Compound & Symmetry & System & Functional & Remark & ⁴⁵Sc quadrupolar coupling constant CQ [MHz] \\
\hline
hafnium(IV) oxide & Pca21, #29 & Sc-for-Hf substitution, charge +1, spin 1, about C1 symmetry, nucleus: Sc with 7 O at 2.08 to 2.28 Å, part of the defect, 2.15 Å from the atom with the most spin & PBEsol on HSE06 geometries & not checked against measurements; a lower, rearranged state exists; the electron may be partly the host's own; the sign means little, as η is near 1 & -12.8 \\